Computed values

Crystal & Case & Theory & Remark & ΔE$_{barrier}$ for the DW to pass the defect, overall, easier direction [eV] & E$_{a}$ for domain-wall motion past the defect (overall, hard direction) [eV] \\
\hline
Sc in place of Al paired with a vacancy of N at the 180° domain wall on (10-10) in wurtzite AlN & the zigzag inversion boundary IDB*, charge +1, defect at (0.333, 0.667, 0) and (-0.333, 0.333, 0) of the non-polar parent's cell, one defect per 93 Å² of wall, wall moving held flat & HSE06 on r²SCAN+rVV10 geometries & not checked against measurements; uncorrected for its images' field, which can attract the wall & 3.382 & 3.415 \\
yttrium replacing hafnium paired with a vacancy of oxygen at the 180-degree domain wall on (100) in polar orthorhombic (Pca21) HfO$_{2}$ & tetragonal mode preserved across the wall, polar layers in registry, charge state +1, defect pair at (0.5, 0, 0.5) and (0.25, -0.25, 0.25) in the nonpolar parent cell, 3-fold coordinated O site, one pair per 51 Å² of wall, wall motion with O remaining inside its cation tetrahedron & LDA on r²SCAN+rVV10 geometries & not checked against measurements; the wall slides freely from some places; the fixed cell favours places midway through a step; depends on the cell's width; uncorrected for its images' field, which can attract the wall & 0.879 & 1.121 \\
polar orthorhombic Pca2₁ HfO$_{2}$ with an O vacancy at the 180° domain wall on (010) & with the tetragonal pattern kept and the polar layers in register, at -1% biaxial strain across the polar axis, charge +2, defect at (0.25, 0.75, 0.25) of the non-polar parent's cell, 3-fold O site, one defect per 53 Å² of wall, wall moving with oxygen staying in its cation tetrahedron & PBEsol on r²SCAN+rVV10 geometries & not checked against measurements; the wall slides freely from some places; uncorrected for its images' field, which can attract the wall & 0.773 & 0.794 \\
Al in place of Hf at the 180° domain wall on (100) in polar orthorhombic (Pca21) HfO2 & with the tetragonal pattern reversed and the polar layers in register, charge -1, defect at (0, 0, 0) of the non-polar parent's cell, one defect per 51 Å² of wall, wall moving with oxygen crossing the cation plane & PBEsol on r²SCAN+rVV10 geometries & not checked against measurements; the wall slides freely from some places; uncorrected for its images' field, which can attract the wall & 0.379 & 0.546 \\